| crystal | method | remark | result |
|---|---|---|---|
| WSeTe/HfSeS bilayer | HSE06 with r2SCAN's spin-orbit shift | unreliable, as it has next to no gap | computed band gap of HfSeS 1.41 eV; computed band gap of WSeTe 1.49 eV |
| Sb2Te3/GeH bilayer | HSE06 with r2SCAN's spin-orbit shift | - | computed band gap of GeH 1.95 eV; computed band gap of Sb2Te3 0.718 eV |
| MoSeS/phosphorene bilayer | HSE06 with r2SCAN's spin-orbit shift | - | computed band gap of phosphorene 1.55 eV; computed band gap of MoSeS 1.94 eV |
| Ca(OH)2 on SnS2 | HSE06 with r2SCAN's spin-orbit shift | - | computed band gap of SnS2 2.46 eV; computed band gap of Ca(OH)2 5.13 eV |